DFT results

Formula & Symmetry & Method & Lowest optical phonon at the zone centre (negative if imaginary) [cm⁻¹] \\
\hline
Mg4GeSe5 & I4/m & r²SCAN & -51.62 \\